PBEsol gives In2Cu2Hf2Se5S (Pm) (-3% uniaxial strain along [100]) an energy relative to the unstrained cell of 2.552 meV/atom and a uniaxial stress, positive in tension of -1.019 GPa. HSE12s gives MoCo3B2 (P6/mmm) (on the lattice of NbCo3B2) a spin polarisation near the Fermi level of 19.84 % and a largest spin moment on one atom of 1.833 μB. HSE06 predicts that Ru$_4$ZnGa$_5$ intermetallic (No. 123) has a formation energy of -0.39 eV/atom. rVV10 gives C5H6N2Se4 (P-1) (at 6 GPa) a density of states within about 0.4 eV of the Fermi level of 0.090 states/eV per atom.